Q: What does HSE06 give for Fe on Y's site in rhombohedral YOF in R-3m (with the pure elements as reservoirs) (remark: a hybrid suits this metal reservoir poorly; not checked against measurements)?
A: The formation energy ΔE_f with the Fermi level at the center of the bandgap is 6.07 eV, the thermodynamically stable charge state at E_F = E_VBM + E_g/2 is 0.00 e, the formation energy in the +3 charge state with the Fermi level at the valence band maximum is 4.54 eV, the formation energy in the +2 charge state with the Fermi level at the valence band maximum is 4.67 eV, the formation energy in the +1 charge state with the Fermi level at the valence band maximum is 5.33 eV and the formation energy in the 0 charge state with the Fermi level at the valence band maximum is 6.07 eV.

Task: estimate the rev-vdW-DF2 with HSE06 band edges result for interstitial Li in cubic SrTiO3 in Pm-3m (with the pure elements as reservoirs) (remark: a lower state may be missing; not checked against measurements).
Answer: formation energy ΔE_f with the Fermi level at the center of the bandgap -0.58 eV and thermodynamically stable charge state at E_F = E_VBM + E_g/2 1 e

Q: What does rev-vdW-DF2 with HSE06 band edges give for Zr on Al's site in InAl3As4 in P-43m (an ordered alloy, with the pure elements as reservoirs) (remark: not checked against measurements)?
A: The formation energy ΔE_f with the Fermi level at the center of the bandgap is 0.93 eV and the thermodynamically stable charge state at E_F = E_VBM + E_g/2 is 1 e.

Task: estimate the rev-vdW-DF2 with HSE06 band edges result for a rhenium atom occupying a titanium lattice site in tetragonal PbTiO₃ in P4mm (chemical potentials referenced to the elemental phases) (remark: not checked against measurements).
Answer: formation energy ΔE_f with the Fermi level at the center of the bandgap 5.66 eV and thermodynamically stable charge state at E_F = E_VBM + E_g/2 2 e

Task: estimate the rev-vdW-DF2 with HSE06 band edges result for a ruthenium atom occupying a zinc lattice site in MgZnO₂ in Pmc2₁ (ordered structure, atoms exchanged with the bulk elements) (remark: not checked against measurements).
Answer: formation energy ΔE_f with the Fermi level at the center of the bandgap 3.53 eV and thermodynamically stable charge state at E_F = E_VBM + E_g/2 2 e

Q: What does HSE06 give for an oxygen atom occupying an arsenic lattice site in Al₄Sb₃As in P4̄3m (ordered structure, atoms exchanged with the bulk elements) (remark: not checked against measurements)?
A: The formation energy ΔE_f with the Fermi level at the center of the bandgap is -0.76 eV, the thermodynamically stable charge state at E_F = E_VBM + E_g/2 is 1 e, the formation energy in the +1 charge state with the Fermi level at the valence band maximum is -1.47 eV and the formation energy in the -1 charge state with the Fermi level at the valence band maximum is 0.11 eV.

Task: estimate the HSE06 result for an iridium atom occupying a scandium lattice site in cubic Sc₂O₃ in Ia3̄ (at the 8a Wyckoff position, CN = 6 (O), d_avg = 2.12 Å, Δμ_i = 0 for all exchanged species, referenced to the pure elements) (remark: a hybrid suits this metal reservoir poorly; not checked against measurements).
Answer: formation energy ΔE_f with the Fermi level at the center of the bandgap 8.09 eV, thermodynamically stable charge state at E_F = E_VBM + E_g/2 0.00 e, formation energy in the +3 charge state with the Fermi level at the valence band maximum 3.43 eV, formation energy in the +2 charge state with the Fermi level at the valence band maximum 4.13 eV, formation energy in the +1 charge state with the Fermi level at the valence band maximum 5.67 eV and formation energy in the 0 charge state with the Fermi level at the valence band maximum 8.09 eV

Q: What does rev-vdW-DF2 with HSE06 band edges give for an erbium atom occupying a tungsten lattice site in WO₃ in P2₁/c (chemical potentials referenced to the elemental phases) (remark: the guest's 4f shell is frozen; not checked against measurements)?
A: The formation energy ΔE_f with the Fermi level at the center of the bandgap is 2.36 eV and the thermodynamically stable charge state at E_F = E_VBM + E_g/2 is -3 e.